Simulation summary

[HSE06] Sr₃Ge₂As₄ (P2₁/c, no. 14): complexity factor of the electrons in HSE06 = 4.3, electron mass in HSE06, in the lightest direction = 0.40 mₑ, electron mass in HSE06, in the heaviest direction = 3.80 mₑ, least vertical distance from the electrons' band to the next, near its edge, in HSE06 = 0.00 eV, assured complexity factor of the electrons in HSE06 = 3.5, assured density-of-states mass of the electrons in HSE06 = 1.56 mₑ
[HSE06] Ag4HgGe2S7 (Cc): complexity factor of the electrons in HSE06 = 0.9, electron mass in HSE06, in the lightest direction = 0.17 mₑ, electron mass in HSE06, in the heaviest direction = 0.23 mₑ, least vertical distance from the electrons' band to the next, near its edge, in HSE06 = 1.09 eV, assured complexity factor of the electrons in HSE06 = 0.9, assured density-of-states mass of the electrons in HSE06 = 0.20 mₑ
[HSE06] orthorhombic ZnSnN2 (Pna21): complexity factor of the electrons in HSE06 = 0.9, electron mass in HSE06, in the lightest direction = 0.12 mₑ, electron mass in HSE06, in the heaviest direction = 0.14 mₑ, least vertical distance from the electrons' band to the next, near its edge, in HSE06 = 2.73 eV, assured complexity factor of the electrons in HSE06 = 0.9, assured density-of-states mass of the electrons in HSE06 = 0.12 mₑ
[HSE06] MgBeSn2P4 (I-4): complexity factor of the electrons in HSE06 = 2.2, electron mass in HSE06, in the lightest direction = 0.24 mₑ, electron mass in HSE06, in the heaviest direction = 0.51 mₑ, least vertical distance from the electrons' band to the next, near its edge, in HSE06 = 0.04 eV, assured complexity factor of the electrons in HSE06 = 1.4, assured density-of-states mass of the electrons in HSE06 = 0.46 mₑ
[HSE06] beta′-MoO3 (P21/c): complexity factor of the electrons in HSE06 = 2.3, electron mass in HSE06, in the lightest direction = 0.40 mₑ, electron mass in HSE06, in the heaviest direction = 9.17 mₑ, least vertical distance from the electrons' band to the next, near its edge, in HSE06 = 0.00 eV, assured complexity factor of the electrons in HSE06 = 2.3, assured density-of-states mass of the electrons in HSE06 = 1.21 mₑ
[HSE06] CdIn₄P₄S (R3m, no. 160): complexity factor of the electrons in HSE06 = 0.9, electron mass in HSE06, in the lightest direction = 0.11 mₑ, electron mass in HSE06, in the heaviest direction = 0.11 mₑ, least vertical distance from the electrons' band to the next, near its edge, in HSE06 = 0.66 eV, assured complexity factor of the electrons in HSE06 = 0.9, assured density-of-states mass of the electrons in HSE06 = 0.10 mₑ
[HSE06] Zn₂GaO₂N (Cmc2₁, no. 36): complexity factor of the electrons in HSE06 = 1, electron mass in HSE06, in the lightest direction = 0.23 mₑ, electron mass in HSE06, in the heaviest direction = 0.24 mₑ, assured complexity factor of the electrons in HSE06 = 1, assured density-of-states mass of the electrons in HSE06 = 0.23 mₑ, least vertical distance from the electrons' band to the next, near its edge, in HSE06, up to 5 eV = 3.18 eV
[HSE06] BaAu₂GeSe₄ (I222, no. 23): complexity factor of the electrons in HSE06 = 1, electron mass in HSE06, in the lightest direction = 0.37 mₑ, electron mass in HSE06, in the heaviest direction = 0.55 mₑ, least vertical distance from the electrons' band to the next, near its edge, in HSE06 = 1.47 eV, assured complexity factor of the electrons in HSE06 = 1, assured density-of-states mass of the electrons in HSE06 = 0.44 mₑ